decomposition of surface-bound RhCl(PF3)2 to surface-bound Rh(PF3)2 and Cl on Rh(211) with 7.3 coadsorbed CO per nm², cell cross-section 1.78 nm^2 / harmonic transition-state theory on rev-vdW-DF2 (remark: this method missed its lab check on clean surfaces' barriers; may be too fast, as any rise to the separated fragments isn't counted) / log10(reaction probability per collision from the gas) at 300 °C, site blocking by the layer ignored: 0.0
the reaction CH3CH(CH3)OH* → CH3CH(CH3)O* + H* on Mo(110) precovered with 2.7 CH2CHCH2 per nm², 1.12 nm² cell / harmonic transition-state theory on RPBE//rev-vdW-DF2 (remark: the barrier may be too high, as the path starts above the reactants' lowest state; any barrier to entering the layer is left out; may be too fast, as any rise to the separated fragments isn't counted) / log10(reaction probability per collision from the gas) at 300 °C, site blocking by the layer ignored: -11.1
the reaction Ru(cymene)(tmm)* → Ru(cyclo[C(C(CH3)2)CHCHC(CH3)CHCH])(tmm)* + H* on Ru(0001) precovered with 7.5 NH per nm², 1.59 nm² cell, cymene: p-cymene, tmm: trimethylenemethane / harmonic transition-state theory on RPBE//rev-vdW-DF2 (remark: the layer has a lower arrangement that the search missed; any barrier to entering the layer is left out; may be too fast, as any rise to the separated fragments isn't counted) / log10(reaction probability per collision from the gas) at 300 °C, site blocking by the layer ignored: -34.0
elementary step SiH3CH3* → CH3* + SiH3* on the Si-terminated C54-TiSi2(111) slab bearing 8.8 Br per nm², cell cross-section 1.36 nm^2 / harmonic transition-state theory on optB88-vdW//rev-vdW-DF2 (remark: the same calculation in rev-vdW-DF2 missed its lab check on clean surfaces' barriers; the layer has a lower arrangement that the search missed; the surface itself rearranges; the search may have missed a lower arrangement of the layer; may include a further rebuilding of the surface; the layer is metastable; only an estimate, as no saddle converged) / log10(reaction probability per collision from the gas) at 300 °C, site blocking by the layer ignored: -23.2